Formula & System & Theory & Remark & Initial-state ΔBE(In 1s) vs. the In mean in the defect-free film [eV] & Initial-state In 1s core-level binding energy shift relative to the same atom in the defect-free structure [eV] \\
\hline
In-Ga-O in the amorphous phase (In:Ga at. ratio 2:1) & In atom (bonded to 6 O; 3.26 Å from the defect) at an O vacancy holding one H (charge +1; as H on metal; the missing O was bonded to 1 In and 2 Ga; nearest metals Ga at 1.8 Å, Ga at 2.0 Å, In at 2.6 Å, In at 3.3 Å and In at 3.3 Å) & r2SCAN meta-GGA & not checked against measurements; a learned potential made the glass; without the cell's charged background, about 0.2 eV higher per unit of positive charge; with the core hole its sign may differ & 0.27 & 0.00 \\